- gaseous Fe(CO), name: carbonyliron: ωB97X-D3(BJ) (remark: a ground state's spin is unsure; the neutral has a lower form) distance between Fe and C 1.887 Å
- interstitial molecular O2 in low-density amorphous InGaZnO4 (ρ = 4.75 g/cm³), adjacent to a void, where the charge 0 state is a triplet O2 molecule with no metal bound to either O: HSE06 (relaxed in HSE06) (remark: a learned potential made the glass; not checked against measurements, and a related check on crystals missed; one site in one model) (2-/-) charge transition level below the CBM -0.15 eV
- single Cl dopant replacing a host atom 1.8 Å under the Rh(100) surface: RPBE on rescaled rev-vdW-DF2 geometries (remark: the same calculation in rev-vdW-DF2 missed its lab check on pure metals; metastable, as the impurity lies over 1 eV lower away from the site) Cl_Rh defect formation energy with chemical potentials fixed by gas-phase HCl minus ½ H2 for Cl and the elemental solid for Rh 4.08 eV, segregation energy ΔE_seg referenced to a like site 3.7 Å beneath the surface (negative values favour this site) 0.18 eV
- Ru(0001) with adsorbed TaF5 and no other surface species or termination layer, molecularly adsorbed at 0.99 per nm²: r2SCAN+rVV10 shortest Ta_ads–Ru_surf bond distance 2.69 Å, shortest F_ads–Ru_surf bond distance 2.15 Å, largest Δr(Ta–F) upon adsorption 0.156 Å